DFT results

Q: What does RPBE give for spinel ZnCr2O4 (remark: the highest polar mode's)?
A: The TO phonon at Γ is 550 cm⁻¹.

Task: estimate the PBE result for tetragonal YVO4 (I4_1/amd) (remark: the highest polar mode's).
Answer: TO phonon at Γ 790 cm⁻¹

Task: estimate the LDA result for ferroelectric NaNO2 (remark: the highest polar mode's).
Answer: TO phonon at Γ 1368 cm⁻¹

Q: What does revTPSS give for carobbiite (KF)?
A: The TO phonon at Γ is 166 cm⁻¹.
Measurements on it find a zone-centre TO phonon of 190 cm⁻¹ (cubic).

Task: estimate the AM05 result for CdTe.
Answer: TO phonon at Γ 137 cm⁻¹
Experimentally, CdTe (F-43m) has a zone-centre TO phonon of 4.3 THz.

Q: What does PBE0 give for chalcopyrite ZnGeP2 (I-42d) (remark: the highest polar mode's)?
A: The TO phonon at Γ is 406 cm⁻¹.

Task: estimate the PBE+U result for magnetite (Fe3O4) (Fd-3m) (remark: the highest polar mode's).
Answer: TO phonon at Γ 622 cm⁻¹

Q: What does vdW-DF3-opt2 give for rocksalt SrS?
A: The TO phonon at Γ is 189 cm⁻¹.
Experiment gives SrS (Fm-3m) a zone-centre TO phonon of 185 cm⁻¹.

Q: What does revPBE give for NaCl-type RbI?
A: The TO phonon at Γ is 52.9 cm⁻¹.
Experimentally, RbI (Fm-3m) has a zone-centre TO phonon of 75 cm⁻¹ (infrared reflectivity oscillator fit).

Q: What does MS2 give for B1 SrO?
A: The TO phonon at Γ is 224 cm⁻¹.
In the lab, it shows a zone-centre TO phonon of 227 cm⁻¹.

Task: estimate the r2SCAN0 result for AlAs.
Answer: TO phonon at Γ 367 cm⁻¹
As measured, it has a zone-centre TO phonon of 364 cm⁻¹ (zincblende).

Task: estimate the r2SCAN+D4 result for trippkeite (CuAs2O4) (remark: the highest polar mode's).
Answer: TO phonon at Γ 752 cm⁻¹

Task: estimate the PBE0 result for beta-Mg2Si.
Answer: TO phonon at Γ 283 cm⁻¹
In experiments on it, the zone-centre TO phonon is 267 cm⁻¹ (fluorite, infrared-active F1u mode).

Task: estimate the PBE+U result for delafossite CuFeO2 (R-3m) (remark: the highest polar mode's).
Answer: TO phonon at Γ 585 cm⁻¹

Q: What does PBE give for rock-salt KCl (Fm-3m)?
A: The TO phonon at Γ is 126 cm⁻¹.
In experiments on it, the zone-centre TO phonon is 143 cm⁻¹ (NaCl structure, 298 K, IR reflectivity analysis).

Task: estimate the PBE result for ErPO4 (I41/amd) (remark: the highest polar mode's).
Answer: TO phonon at Γ 1016 cm⁻¹